W3MoTaY [R3m, #160] was studied in DFT-PBEsol, where its density equals 14.04 g/cm³, its mean distance to the nearest neighbour equals 2.824 Å, its lattice constant a equals 5.365 Å, its lattice constant c equals 13.06 Å, its mean distance from W to its 6 nearest neighbours equals 2.679 Å and its mean distance from Mo to its 6 nearest neighbours equals 2.671 Å.
Within DFT-PBEsol, MgZnGe2O6 [Cm] is found to have a density of 5.078 g/cm³, a mean distance to the nearest neighbour of 1.835 Å, a lattice constant a of 11.97 Å, a lattice constant b of 2.985 Å, a lattice constant c of 6.336 Å and a β of the conventional cell of 107.1 °.
Zn8Se2Te5S [Pm] was studied in DFT-PBE, where its density equals 5.273 g/cm³, its mean distance to the nearest neighbour equals 2.520 Å, its lattice constant a equals 7.310 Å, its lattice constant b equals 4.227 Å, its lattice constant c equals 13.99 Å and its β of the conventional cell equals 100.1 °.
In4SbAs3 [P-43m, #215] was studied in DFT-PBE, where its density equals 5.389 g/cm³, its mean distance to the nearest neighbour equals 2.708 Å, its lattice constant a equals 6.285 Å, its mean distance from As to its 4 nearest neighbours equals 2.694 Å and its mean distance from Sb to its 4 nearest neighbours equals 2.808 Å.
Within DFT (r2SCAN), GaAlIn4P3As3 [Cm, #8] is found to have a density of 4.808 g/cm³, a mean distance to the nearest neighbour of 2.481 Å, a lattice constant a of 21.52 Å, a lattice constant b of 4.141 Å, a lattice constant c of 7.182 Å and a β of the conventional cell of 109.5 °.
Al3BP4 [P-43m, #215] was studied in DFT-PBEsol, where its density equals 2.487 g/cm³, its mean distance to the nearest neighbour equals 2.161 Å, its lattice constant a equals 5.241 Å, its mean distance from B to its 4 nearest neighbours equals 2.046 Å and its mean distance from Al to its 4 nearest neighbours equals 2.354 Å.
Within DFT-PBEsol, Zn2SnO4 (zinc orthostannate) [Pbam, #55] is found to have a density of 6.438 g/cm³, a mean distance to the nearest neighbour of 1.951 Å, a lattice constant a of 5.177 Å, a lattice constant b of 9.566 Å, a lattice constant c of 3.265 Å and a mean distance from Zn to its 6 nearest neighbours of 2.304 Å. When Zn2SnO4 (spinel, Fd-3m) is measured, the density is 6.393 g/cm³ (X-ray density).
Al4AsPSb2 [Pm, #6] was studied in DFT-PBEsol, where its density equals 3.749 g/cm³, its mean distance to the nearest neighbour equals 2.474 Å, its mean distance from As to its 4 nearest neighbours equals 2.506 Å and its mean distance from P to its 4 nearest neighbours equals 2.448 Å.
Within DFT (r2SCAN), PbCd3Cs4Br12 [Im-3m, #229] is found to have a density of 4.713 g/cm³, a mean distance to the nearest neighbour of 3.007 Å, a lattice constant a of 11.28 Å, a mean distance from Pb to its 6 nearest neighbours of 2.933 Å and a mean distance from Cd to its 6 nearest neighbours of 2.781 Å.
Nb2O5 (niobium pentoxide) [C2/m, #12] was studied in DFT-PBE, where its density equals 3.469 g/cm³, its lattice constant b equals 6.737 Å and its mean distance from Nb to its 5 nearest neighbours equals 1.942 Å. Experimentally, Nb2O5 (monoclinic) has a density of 4.6 g/cm³.
Within DFT-PBEsol, Cu2TeSe [P3m1, #156] is found to have a density of 6.459 g/cm³, a mean distance to the nearest neighbour of 2.413 Å, a lattice constant a of 4.054 Å, a lattice constant c of 18.08 Å and a mean distance from Te to its 4 nearest neighbours of 2.552 Å.
HfGeZrTiO8 [P2] was studied in DFT-PBE, where its density equals 5.587 g/cm³, its mean distance to the nearest neighbour equals 1.946 Å, its lattice constant a equals 5.477 Å, its lattice constant b equals 5.494 Å, its lattice constant c equals 5.790 Å and its β of the conventional cell equals 117.9 °.
Al6AsP2Sb3 [P31m, #157] was studied in DFT-PBEsol, where its density equals 3.669 g/cm³, its mean distance to the nearest neighbour equals 2.466 Å, its lattice constant a equals 7.139 Å, its lattice constant c equals 6.810 Å, its mean distance from As to its 4 nearest neighbours equals 2.523 Å and its mean distance from P to its 4 nearest neighbours equals 2.431 Å.
L12 PdCo3 was studied in DFT-PBE, where its density equals 9.631 g/cm³, its mean distance to the nearest neighbour equals 2.585 Å, its lattice constant a equals 3.655 Å, its mean distance from Pd to its 12 nearest neighbours equals 2.585 Å and its mean distance from Co to its 12 nearest neighbours equals 2.585 Å.
In2AlGaO6 [Cm, #8] was studied in DFT-PBE, where its density equals 5.832 g/cm³, its mean distance to the nearest neighbour equals 1.956 Å, its lattice constant a equals 12.32 Å, its lattice constant b equals 3.162 Å, its lattice constant c equals 6.429 Å and its β of the conventional cell equals 106.2 °.
Within DFT-PBEsol, Ru3TiSc2 [P-3m1, #164] is found to have a density of 8.010 g/cm³, a mean distance to the nearest neighbour of 2.670 Å, a lattice constant a of 4.410 Å, a lattice constant c of 5.428 Å, a mean distance from Sc to its 8 nearest neighbours of 2.712 Å and a mean distance from Ti to its 8 nearest neighbours of 2.692 Å.
Sn3TiO8 [R-3, #148] was studied in DFT-PBEsol, where its density equals 6.856 g/cm³, its mean distance to the nearest neighbour equals 2.015 Å, its lattice constant a equals 7.106 Å, its lattice constant c equals 8.839 Å, its mean distance from Sn to its 6 nearest neighbours equals 2.090 Å and its mean distance from Ti to its 6 nearest neighbours equals 1.987 Å.
Within DFT-PBEsol, Co9WNbTa [R3m, #160] is found to have a density of 12.02 g/cm³, a mean distance to the nearest neighbour of 2.451 Å, a lattice constant a of 5.067 Å, a lattice constant c of 18.42 Å, a mean distance from Ta to its 12 nearest neighbours of 2.547 Å and a mean distance from Nb to its 12 nearest neighbours of 2.543 Å.
CdZn5S2Se4 [R3, #146] was studied in DFT (r2SCAN), where its density equals 5.020 g/cm³, its mean distance to the nearest neighbour equals 2.405 Å, its lattice constant a equals 6.903 Å, its lattice constant c equals 19.70 Å, its mean distance from Cd to its 4 nearest neighbours equals 2.585 Å and its mean distance from Zn to its 4 nearest neighbours equals 2.425 Å.
spinel nickel germanate was studied in DFT-PBE, where its density equals 5.869 g/cm³, its mean distance to the nearest neighbour equals 1.887 Å, its lattice constant a equals 8.315 Å and its mean distance from Ge to its 4 nearest neighbours equals 1.813 Å. As measured, Ni2GeO4 (Fd-3m) has a = 8.221 Å (spinel).
Zn2Mg4S3Te3 [Cm, #8] was studied in DFT (r2SCAN), where its density equals 3.690 g/cm³, its mean distance to the nearest neighbour equals 2.480 Å, its lattice constant a equals 7.306 Å, its lattice constant b equals 12.66 Å, its lattice constant c equals 6.878 Å and its β of the conventional cell equals 90.18 °.
TiZrNb2O8 [I-42m, #121] was studied in DFT-PBE, where its density equals 5.753 g/cm³, its mean distance to the nearest neighbour equals 1.968 Å, its lattice constant a equals 5.007 Å, its lattice constant c equals 10.43 Å and its mean distance from Nb to its 4 nearest neighbours equals 2.014 Å.
SrPbZrRuO6 [I-4] was studied in DFT-PBEsol, where its density equals 7.498 g/cm³, its mean distance to the nearest neighbour equals 2.114 Å, its lattice constant a equals 5.649 Å, its lattice constant c equals 8.095 Å, its mean distance from Sr to its 12 nearest neighbours equals 2.843 Å and its mean distance from Pb to its 12 nearest neighbours equals 2.844 Å.
lanthanum dititanate pyrochlore was studied in DFT-PBEsol, where its density equals 5.788 g/cm³, its mean distance to the nearest neighbour equals 2.055 Å, its lattice constant a equals 10.37 Å and its mean distance from Ti to its 6 nearest neighbours equals 1.983 Å. When La2Ti2O7 (P21) is measured, the density is 5.6 g/cm³.
Within DFT (LDA), InGaYN3 [Cm, #8] is found to have a density of 6.113 g/cm³, a mean distance to the nearest neighbour of 2.031 Å, a lattice constant a of 6.019 Å, a lattice constant b of 10.45 Å, a lattice constant c of 5.452 Å and a β of the conventional cell of 90.29 °.
Within DFT-PBEsol, GaAlIn2AsSb3 [Amm2, #38] is found to have a density of 5.275 g/cm³, a mean distance to the nearest neighbour of 2.631 Å, a lattice constant a of 4.389 Å, a lattice constant b of 8.829 Å, a lattice constant c of 12.45 Å and a mean distance from Ga to its 4 nearest neighbours of 2.629 Å.
Within DFT-PBEsol, CdZn7S2Se2Te4 [Pm, #6] is found to have a density of 5.401 g/cm³, a mean distance to the nearest neighbour of 2.483 Å, a lattice constant a of 7.171 Å, a lattice constant b of 4.142 Å, a lattice constant c of 13.70 Å and a β of the conventional cell of 100.1 °.
Ga2Al2PAs2Sb [Cm, #8] was studied in DFT-PBEsol, where its density equals 4.372 g/cm³, its mean distance to the nearest neighbour equals 2.432 Å, its lattice constant a equals 13.44 Å, its lattice constant b equals 4.053 Å, its lattice constant c equals 7.022 Å and its β of the conventional cell equals 99.98 °.
Within DFT-PBEsol, VPd3Ni2Si2Ge [Pm] is found to have a density of 8.581 g/cm³, a mean distance to the nearest neighbour of 2.381 Å, a lattice constant a of 6.158 Å, a lattice constant b of 3.477 Å, a lattice constant c of 6.356 Å and a β of the conventional cell of 118.8 °.
Within PBE+D3(BJ), BiAs3SeTe5 [Cm, #8] is found to have a density of 6.809 g/cm³, a mean distance to the nearest neighbour of 2.783 Å, a lattice constant a of 19.58 Å, a lattice constant b of 4.089 Å, a lattice constant c of 7.064 Å and a β of the conventional cell of 97.14 °.
Al2InGa3Sb6 [C2] was studied in DFT-PBEsol, where its density equals 6.534 g/cm³, its mean distance to the nearest neighbour equals 2.816 Å, its lattice constant a equals 3.135 Å, its lattice constant b equals 23.23 Å, its lattice constant c equals 7.738 Å and its β of the conventional cell equals 90.14 °.
NaKSb2O6 [R3, #146] was studied in DFT (r2SCAN), where its density equals 4.637 g/cm³, its mean distance to the nearest neighbour equals 2.084 Å, its lattice constant a equals 5.366 Å, its lattice constant c equals 17.30 Å, its mean distance from Na to its 6 nearest neighbours equals 2.582 Å and its mean distance from K to its 6 nearest neighbours equals 2.646 Å.